## rhombohedral ThPtAl<sub>4</sub>Ge<sub>2</sub> (space group R-3m)
DFT (r2SCAN) results
real part of the dielectric function at 633 nm: 11
imaginary part of the dielectric constant at a wavelength of 633 nm: 24

## orthorhombic Zr<sub>2</sub>ZnIn<sub>3</sub> (space group Cmmm)
DFT (r2SCAN) results
real part of the dielectric function at 633 nm: 6.7
imaginary part of the dielectric constant at a wavelength of 633 nm: 21

## tetragonal Y<sub>2</sub>NiAuAl<sub>6</sub> (space group P4mm)
DFT (r2SCAN) results
real part of the dielectric function at 633 nm: -1.5
imaginary part of the dielectric constant at a wavelength of 633 nm: 24

## hexagonal TiAuIn (space group P6<sub>3</sub>/mmc)
DFT (r2SCAN) results
real part of the dielectric function at 633 nm: 4.3
imaginary part of the dielectric constant at a wavelength of 633 nm: 15

## tetragonal Sr<sub>5</sub>Pd<sub>2</sub>Au (space group I4/mcm)
DFT (r2SCAN) results
real part of the dielectric function at 633 nm: -5.3
imaginary part of the dielectric constant at a wavelength of 633 nm: 12

## Mg4Rh2SnGe (space group P-6m2)
DFT (r2SCAN) results
real part of the dielectric function at 633 nm: -1.9
imaginary part of the dielectric constant at a wavelength of 633 nm: 15

## cubic Ni<sub>3</sub>Sb (space group Pm-3m)
DFT (r2SCAN) results
real part of the dielectric function at 633 nm: -9.2
imaginary part of the dielectric constant at a wavelength of 633 nm: 20

## trigonal BaYPd<sub>2</sub>P<sub>2</sub> (space group P-3m1)
DFT (r2SCAN) results
real part of the dielectric function at 633 nm: 3.3
imaginary part of the dielectric constant at a wavelength of 633 nm: 16

## orthorhombic TmCd<sub>3</sub> (space group Cmcm)
DFT (r2SCAN) results
real part of the dielectric function at 633 nm: -8.1
imaginary part of the dielectric constant at a wavelength of 633 nm: 16

## monoclinic IrPd<sub>3</sub>B<sub>2</sub> (space group C2/m)
DFT (r2SCAN) results
real part of the dielectric function at 633 nm: -0.96
imaginary part of the dielectric constant at a wavelength of 633 nm: 19

## tetragonal ScNiRhGe<sub>3</sub> (space group I4/mmm)
DFT (r2SCAN) results
real part of the dielectric function at 633 nm: 0.40
imaginary part of the dielectric constant at a wavelength of 633 nm: 21

## monoclinic La<sub>4</sub>PdGa (space group C2/c)
DFT (r2SCAN) results
real part of the dielectric function at 633 nm: -8.8
imaginary part of the dielectric constant at a wavelength of 633 nm: 23

## orthorhombic ScSn<sub>5</sub> (space group Cmmm)
DFT (r2SCAN) results
real part of the dielectric function at 633 nm: -20
imaginary part of the dielectric constant at a wavelength of 633 nm: 27

## cubic MnCo<sub>4</sub>In (space group F-43m)
DFT (r2SCAN) results
real part of the dielectric function at 633 nm: -7.6
imaginary part of the dielectric constant at a wavelength of 633 nm: 17

## orthorhombic Nb<sub>3</sub>Mo<sub>5</sub> (space group Imm2)
DFT (r2SCAN) results
real part of the dielectric function at 633 nm: -3.4
imaginary part of the dielectric constant at a wavelength of 633 nm: 29

## orthorhombic Ni<sub>2</sub>TeSe (space group Amm2)
DFT (r2SCAN) results
real part of the dielectric function at 633 nm: -5.5
imaginary part of the dielectric constant at a wavelength of 633 nm: 14

## monoclinic TiAsSe<sub>4</sub> (space group C2/m)
r²SCAN+rVV10 results
real part of the dielectric function at 633 nm: 6.4
imaginary part of the dielectric constant at a wavelength of 633 nm: 9.6

## tetragonal Pd<sub>9</sub>AgSb<sub>2</sub> (space group P4/mmm)
DFT (r2SCAN) results
real part of the dielectric function at 633 nm: -8.5
imaginary part of the dielectric constant at a wavelength of 633 nm: 27

## orthorhombic Sr<sub>2</sub>Pd<sub>4</sub>Sb<sub>3</sub> (space group Cmce)
DFT (r2SCAN) results
real part of the dielectric function at 633 nm: -2.6
imaginary part of the dielectric constant at a wavelength of 633 nm: 11

## Sr2NiPtAl4 (space group Amm2)
DFT (r2SCAN) results
real part of the dielectric function at 633 nm: -4.1
imaginary part of the dielectric constant at a wavelength of 633 nm: 10

## orthorhombic Mg<sub>3</sub>Cu<sub>2</sub>Zn<sub>9</sub> (space group Immm)
DFT (r2SCAN) results
real part of the dielectric function at 633 nm: -20
imaginary part of the dielectric constant at a wavelength of 633 nm: 15

## orthorhombic PtCu<sub>5</sub>Zn<sub>6</sub> (space group Immm)
DFT (r2SCAN) results
real part of the dielectric function at 633 nm: -16
imaginary part of the dielectric constant at a wavelength of 633 nm: 3.8

## monoclinic Ba<sub>4</sub>RhAg<sub>2</sub> (space group C2/m)
DFT (r2SCAN) results
real part of the dielectric function at 633 nm: -0.67
imaginary part of the dielectric constant at a wavelength of 633 nm: 14

## tetragonal Sc<sub>2</sub>RhSi<sub>2</sub> (space group P4/mbm)
DFT (r2SCAN) results
real part of the dielectric function at 633 nm: 9.9
imaginary part of the dielectric constant at a wavelength of 633 nm: 15